Simulation summary

At the DFT-r2SCAN level, γ-Nb4N3 shows a resistivity at 300 K of 35.9 μΩ cm. In the lab, NbN0.75 (alloy) shows a resistivity of 109 μΩ cm (300 K).